DFT-r2SCAN predicts that SrMgPd2In4 [No. 38] has a lightness (L*) of 82, a colour parameter a* of 0.00, a CIELAB yellow-blue coordinate b* of 3 and a colour coordinate C* (CIELAB) of 3.

DFT-r2SCAN predicts that Zr6AlSn [No. 123] has a lightness (L*) of 79, a colour parameter a* of -1, a CIELAB yellow-blue coordinate b* of -1 and a colour coordinate C* (CIELAB) of 1.